## FeRh2Pd (space group R-3m)
r2SCAN + spin-orbit coupling results
Fe orbital magnetic moment (spin quantization axis along c): 0.060 μB
Rh orbital magnetic moment (spin quantization axis along c): 0.022 μB
Pd orbital magnetic moment (spin quantization axis along c): 0.010 μB
local orbital moment on Fe for spin quantisation along the a axis: 0.062 μB
local orbital moment on Rh for spin quantisation along the a axis: 0.029 μB
local orbital moment on Pd for spin quantisation along the a axis: -0.002 μB